lithium barium selenide Li2Ba2Se3 in Pbam, No. 55, spin-paired calculation by r2SCAN -> formation energy from the elements -1.91 eV/atom
Bi2CuCoO6 in P21/c by HSE06+D3 -> magnetic moment 0.00 Bohr magnetons per atom
iron oxide Fe5O8 in P21/c, No. 14 by r2SCAN+U -> magnetic moment 0.00 Bohr magnetons per atom
Fe16Al6GeO32 in P1, No. 1 by r2SCAN -> formation energy from the elements -2.03 eV/atom